Computed values

* Bi solute at the Σ13 (431)/[-111] symmetrical tilt grain boundary of bcc Mo, most energetically favourable site, 1 impurity atom per 1.01 nm²: r2SCAN meta-GGA minimum Bi-Mo distance from the solute 2.79 angstrom, QTAIM charge of the Bi solute -0.25 e, atomic volume of the Bi solute (Voronoi) 19.3 Å^3